Calculated properties

DFT (r2SCAN) predicts that the 12 O atoms (those within 4 Å of the defect) at an O vacancy (charge +2; the missing O was bonded to 1 In, 1 Ga and 1 Zn; nearest metals Zn at 2.3 Å, In at 2.6 Å, Ga at 2.7 Å, Zn at 3.2 Å and In at 3.4 Å) in amorphous InGaZnO4 (remark: not checked against measurements; a learned potential made the glass; without the cell's charged background, about 0.2 eV higher per unit of positive charge) has an average initial-state O 1s BE shift vs. the same atoms in the defect-free cell of 0.12 eV.